Simulation summary

compound	symmetry	system	method	result
SiC	F-43m	in compression along [111], other stresses relaxed	r²SCAN	true stress in compression at 0.8% strain 4.62 GPa; true stress in compression at 2% strain 11.8 GPa; true stress in compression at 4% strain 24.4 GPa; true stress in compression at 6% strain 37.6 GPa; true stress in compression at 8% strain 51.3 GPa; true stress in compression at 10% strain 65.4 GPa
ZnO	P63mc	wurtzite structure, in compression along [0001], other stresses relaxed	r²SCAN	true stress in compression at 0.8% strain 1.21 GPa; true stress in compression at 2% strain 2.67 GPa; true stress in compression at 4% strain 4.90 GPa; true stress in compression at 6% strain 6.60 GPa; true stress in compression at 8% strain 7.46 GPa; true stress in compression at 8.8% strain 7.43 GPa